DFT results

[rev-vdW-DF2] (0001) face of beta-Si3N4 carrying 6.0 NH2 sites and 6.0 NH sites per nm², band of the rock of NH2 bonded to Si (9 modes per cell), supercell cross-section 1.5 nm² (remark: such values missed their lab check in r2SCAN+rVV10): harmonic band position averaged over modes with intensities as weights = 859 cm^-1
[ωB97X-D3(BJ)] gaseous CrH2, name: chromium dihydride: mode 1 harmonic frequency (3 modes sorted low to high) = 612 cm^-1, mode 2 harmonic frequency (3 modes sorted low to high) = 1681 cm^-1, mode 3 harmonic frequency (3 modes sorted low to high) = 1721 cm^-1
[DFT (PBEsol)] amorphous SiO2 surface model (OH coverage = 4.1 nm⁻²), band of the symmetric C-H stretch of CH3 bonded to N (2 modes per cell) at the reacting site before the step O-H* + O-SiMe2(NMe2)* → (O)2SiMe2* + HNMe2 (earlier: SiMe2(NMe2)2 binds at O-H and loses NMe2 as HNMe2), supercell cross-section 1.5 nm² (remark: such values missed their lab check in r2SCAN+rVV10; one small patch, and a learned potential made the glass): harmonic band position averaged over modes with intensities as weights = 2908 cm^-1
[rev-vdW-DF2] otherwise H-covered Si(110), band of the antisymmetric C-H stretch of CH3 bonded to Si (2 modes per cell) at the reacting site before the step SiH2CH3* → SiH* + CH4(g) (at two bonded surface atoms (Si-SiH2CH3 and Si-H)), 1.3 nm² cell: harmonic band position averaged over modes with intensities as weights = 3021 cm^-1
[rev-vdW-DF2] hydroxylated (-111)-oriented monoclinic HfO2 surface with 2.3 × 10¹⁴ terminal and 2.3 × 10¹⁴ bridging OH per cm², band of the umbrella of CH3 bonded to O (3 modes per cell) at the reacting site after the step O-H* + Hf(OMe)4 → O-Hf(OMe)3* + MeOH, supercell cross-section 1.3 nm² (remark: such values missed their lab check in r2SCAN+rVV10; the product may have lower forms): harmonic band position averaged over modes with intensities as weights = 1414 cm^-1
[DFT (PBEsol)] NH2/NH3-terminated AlN(0001) (3:1 ratio, all surface Al atoms capped), band of the N-H stretch of hydrogen-bonded NH3 bonded to Al (the lower in wavenumber of 2 such; 3 modes per cell), supercell cross-section 1.0 nm² (remark: the slab has an unscreened polarization field): harmonic band position averaged over modes with intensities as weights = 2765 cm^-1
[ωB97X-D3(BJ)] gaseous SOCl2, name: thionyl chloride: mode 1 harmonic frequency (6 modes sorted low to high) = 204 cm^-1, mode 2 harmonic frequency (6 modes sorted low to high) = 300 cm^-1, mode 3 harmonic frequency (6 modes sorted low to high) = 369 cm^-1, mode 4 harmonic frequency (6 modes sorted low to high) = 490 cm^-1, mode 5 harmonic frequency (6 modes sorted low to high) = 530 cm^-1, mode 6 harmonic frequency (6 modes sorted low to high) = 1310 cm^-1
[RPBE at r2SCAN's lattice] zincblende AsGa, O_i, charge 0, C1 symmetry, local vibrational mode: the 2nd highest of 2: vibrational wavenumber in the harmonic approximation using a cell with 64 sites and a single k point = 421 cm^-1
[RPBE at r2SCAN's lattice] 4H-CSi, Mg_Si-C_Si associate, 4H polytype, charge 0, C1 but nearly Cs symmetry, local vibrational mode: the 3rd highest of 4, mostly of atoms other than the defect's C, in a phonon gap (remark: its lab check passed, but had no case like this; the ground state's spin is unsure): harmonic wavenumber = 679 cm^-1
[RPBE at r2SCAN's lattice] hexagonal GaN, H_i-P_N associate, charge +1, Cs symmetry, local vibrational mode: the 2nd highest of 6 found about its light atoms, a bend or wag of H across its bond to N (remark: the structure may be metastable in r2SCAN): harmonic wavenumber = 1152 cm^-1
[rev-vdW-DF2] hydroxylated α-Al2O3(0001), with 15.3 bridging OH per nm², band of the rock of SiH3 bonded to O (mixed with the bend of OH bonded to two Al; the higher in wavenumber of 2 such; one mode per cell) at the reacting site after the step O-H* + SiH3(NSi2H6) → O-SiH3* + disilazane, 1.4 nm² cell (remark: such values missed their lab check in r2SCAN+rVV10; the product may have lower forms): harmonic wavenumber = 774 cm^-1
[rev-vdW-DF2] Ge(100)-(2×1), with one OH and one H on each dimer, and every OH on the same side of the row, band of the umbrella of CH3 bonded to N (6 modes per cell) at the reacting site after the step O-H* + Hf(NMe2)4 → O-Hf(NMe2)3* + HNMe2, 1.3 nm² cell (remark: the product may have lower forms): harmonic band position averaged over modes with intensities as weights = 1404 cm^-1
[RPBE at r2SCAN's lattice] bixbyite In2O3 (#206), H_i-F_i associate, charge 0, C1 symmetry, local vibrational mode: the 2nd highest of 6, a bend or wag of H across its bond to O: harmonic wavenumber = 950 cm^-1
[ωB97X-D3(BJ)] gaseous ReO2H⁺, doublet, cation of: hydridodioxorhenium: mode 1 harmonic frequency (6 modes sorted low to high) = 369 cm^-1, mode 2 harmonic frequency (6 modes sorted low to high) = 541 cm^-1, mode 3 harmonic frequency (6 modes sorted low to high) = 736 cm^-1, mode 4 harmonic frequency (6 modes sorted low to high) = 1088 cm^-1, mode 5 harmonic frequency (6 modes sorted low to high) = 1163 cm^-1, mode 6 harmonic frequency (6 modes sorted low to high) = 2210 cm^-1
[ωB97X-D3(BJ)] gaseous SiF2Cl, name: chlorodifluorosilyl radical: mode 1 harmonic frequency (6 modes sorted low to high) = 215 cm^-1, mode 2 harmonic frequency (6 modes sorted low to high) = 263 cm^-1, mode 3 harmonic frequency (6 modes sorted low to high) = 352 cm^-1, mode 4 harmonic frequency (6 modes sorted low to high) = 568 cm^-1, mode 5 harmonic frequency (6 modes sorted low to high) = 874 cm^-1, mode 6 harmonic frequency (6 modes sorted low to high) = 943 cm^-1